Calculations on the (001) surface of SrBiAs (space group Cmcm) (4.3 Å film) with HSE06 yield a work function of 4.12 eV. With r²SCAN, we obtain for a (110) slab of Zn4Sc5La (space group P4/mmm) (9.4 Å film) a theoretical band gap of 0.00 eV. Calculations on a freestanding sheet of Mn2TiS6 (space group C2/m) (1 layer) with rVV10 yield a net moment of 0.65 μB per atom. Calculations on a neutral V_{In} center in InZnSc6 (space group P4/mmm) (32-atom cell, from the pure elements) with HSE06 (remark: doubtful: it includes the strain energy of another functional's geometry) yield a defect formation energy of 4.06 eV.